Simulation summary

amorphous mixed oxide of indium, gallium and zinc in the atomic proportions 2:3:1, In atom (neighbours O at 2.02, 2.09, 2.10, 2.11 and 2.48 Å; nearest metal Ga at 3.13 Å; 5.6 Å from the defect) at an O vacancy holding one H (charge 0; as H on metal; the missing O was bonded to 1 In, 2 Ga and 1 Zn; nearest metals Ga at 1.9 Å, Zn at 2.1 Å, Ga at 2.5 Å, In at 2.7 Å and Ga at 3.3 Å) / HSE06 on r2SCAN geometries (remark: a learned potential made the glass; it may ionize in a larger cell; this form is never the stable one in HSE06) / s-orbital spin population in the atom's PAW sphere: 0.006 electrons / p-orbital spin population in the atom's PAW sphere: 0.003 electrons / d contribution to the atomic spin moment inside the PAW sphere: 0.001 electrons
a-InGaZnO4, Ga atom (neighbours O at 1.80, 1.81 and 1.94 Å; nearest metal Zn at 2.89 Å; 1.78 Å from the defect) with the most spin in its sphere at an O vacancy holding one H (charge 0; as H on metal; the missing O was bonded to 2 Ga and 1 Zn; nearest metals Ga at 1.7 Å, Ga at 1.8 Å, Zn at 2.0 Å, Zn at 3.8 Å and In at 3.8 Å) / LAK on r2SCAN geometries (remark: a learned potential made the glass; it may ionize in a larger cell; this form is never the stable one in HSE06) / s-orbital spin population in the atom's PAW sphere: 0.115 electrons / p-orbital spin population in the atom's PAW sphere: 0.115 electrons / d contribution to the atomic spin moment inside the PAW sphere: 0.005 electrons